Simulation summary

Calculations on SnO2 (stannic oxide) (P-3m1, trigonal) with DD-r²SCANH with spin-orbit coupling yield a lowest direct band-to-band transition energy minus band gap in DD-r2SCANH of 0.05 eV. With DD-r²SCANH with spin-orbit coupling, we obtain for Cs1 Lu1 O2 (P63/mmc, hexagonal) a lowest direct band-to-band transition energy minus band gap in DD-r2SCANH of 0.40 eV. With DD-r²SCANH, we obtain for hexagonal lithium peroxide (P63/mmc, hexagonal) a lowest direct band-to-band transition energy minus band gap in DD-r2SCANH of 0.00 eV. Calculations on Bi1 Cs1 F7 Lu1 (Cmcm, orthorhombic) with DD-r²SCANH with spin-orbit coupling yield a lowest direct band-to-band transition energy minus band gap in DD-r2SCANH of 0.01 eV. Calculations on Cs4RbBr5 (R-3m) with DD-r²SCANH with spin-orbit coupling yield a lowest direct band-to-band transition energy minus band gap in DD-r2SCANH of 0.00 eV. With DD-r²SCANH, we obtain for F3 K1 Li2 (Cmc21, orthorhombic) a lowest direct band-to-band transition energy minus band gap in DD-r2SCANH of 0.06 eV. With DD-r²SCANH with spin-orbit coupling, we obtain for NaSrAs (P-62m) a lowest direct band-to-band transition energy minus band gap in DD-r2SCANH of 0.00 eV. Calculations on CdAu2F8 (I4/m) with DD-r²SCANH with spin-orbit coupling yield a lowest direct band-to-band transition energy minus band gap in DD-r2SCANH of 0.15 eV. With DD-r²SCANH with spin-orbit coupling, we obtain for Ca1 H5 La1 (P4/mmm, tetragonal) a lowest direct band-to-band transition energy minus band gap in DD-r2SCANH of 1.29 eV. With DD-r²SCANH with spin-orbit coupling, we obtain for palmierite-type strontium orthophosphate a lowest direct band-to-band transition energy minus band gap in DD-r2SCANH of 0.15 eV. With DD-r²SCANH, we obtain for Al1 F6 K2 Li1 (P4/mmm, tetragonal) a lowest direct band-to-band transition energy minus band gap in DD-r2SCANH of 0.06 eV. With DD-r²SCANH with spin-orbit coupling, we obtain for Lu1 O6 Sb1 Sr2 (C2/m, monoclinic) a lowest direct band-to-band transition energy minus band gap in DD-r2SCANH of 0.16 eV. With DD-r²SCANH, we obtain for Na1 O6 Sc1 Si2 (Pbcn, orthorhombic) a lowest direct band-to-band transition energy minus band gap in DD-r2SCANH of 0.15 eV. Calculations on Br4 F2 Rb2 Ti1 (I4/mmm, tetragonal) with DD-r²SCANH with spin-orbit coupling yield a lowest direct band-to-band transition energy minus band gap in DD-r2SCANH of 0.04 eV. Calculations on zinc-blende gallium(III) arsenide with DD-r²SCANH with spin-orbit coupling yield a lowest direct band-to-band transition energy minus band gap in DD-r2SCANH of 0.00 eV. Calculations on Cu6TaVS8 (F-43m) with DD-r²SCANH with spin-orbit coupling yield a lowest direct band-to-band transition energy minus band gap in DD-r2SCANH of 0.20 eV.